Computed values

Crystal	Symmetry	System	Functional	Remark	Result
hexagonal hafnium niobium nitride (HfNbN2)	P-6m2	on the lattice of HfMoN2	DFT (LDA)	-	density of states within about 0.2 eV of the Fermi level 0.301 states/eV per atom; mean Fermi velocity 4.970 10⁵ m/s
hexagonal ReSTe	P-6m2	at 4 GPa	PBE+D3(BJ)	-	density of states within about 0.2 eV of the Fermi level 0.726 states/eV per atom; spin polarisation near the Fermi level 15.05 %
IrNiCu2	Pmm2	-	DFT-r2SCAN	-	density of states within about 0.2 eV of the Fermi level 1.120 states/eV per atom; mean Fermi velocity 2.547 10⁵ m/s
orthorhombic lead tin telluride (PbSnTe2)	Pmma	+1% biaxial strain in the (001) plane, other dimensions held	DFT-r2SCAN	doubtful	density of states within about 0.2 eV of the Fermi level 0.057 states/eV per atom